We ran r2SCAN+rVV10 on BaYb2I6 (P-31m) and found that its nearest neighbours (Yb–I) is 3.10 Å and its nearest neighbours (Ba–I) is 3.43 Å. When HfPu3Rb4Te8 (R-3m, #166) is calculated with r2SCAN+rVV10, the nearest neighbours (Hf–Te) is 2.94 Å, the nearest neighbours (Pu–Te) is 3.15 Å and the nearest neighbours (Rb–Te) is 3.58 Å. When AuCuRb4P2 (C2/m, #12) is calculated with r2SCAN+rVV10, the nearest neighbours (Cu–P) is 2.23 Å, the nearest neighbours (Au–P) is 2.40 Å and the nearest neighbours (Rb–P) is 3.45 Å. We ran DFT (r2SCAN) on GaMo2Nb6 (P-3m1, #164) and found that its nearest neighbours (Nb–Mo) is 2.76 Å, its nearest neighbours (Nb–Ga) is 2.77 Å and its nearest neighbours (Nb–Nb) is 2.77 Å. When Th8MgS17 (C2/m, #12) is calculated with DFT (r2SCAN), the nearest neighbours (Mg–S) is 2.46 Å and the nearest neighbours (Th–S) is 2.79 Å. We ran r2SCAN+rVV10 on C21H16OS (P-1, #2) and found that its nearest neighbours (C–H) is 1.08 Å, its nearest neighbours (C–O) is 1.36 Å, its nearest neighbours (C–C) is 1.38 Å and its nearest neighbours (C–S) is 1.75 Å. When CaPuCl6 (R-3) is calculated with r2SCAN+U, the nearest neighbours (Pu–Cl) is 2.61 Å and the nearest neighbours (Ca–Cl) is 2.75 Å. We ran DFT (r2SCAN) on ZrCuSi (I4/mmm) and found that its nearest neighbours (Cu–Si) is 2.47 Å and its nearest neighbours (Zr–Si) is 2.73 Å.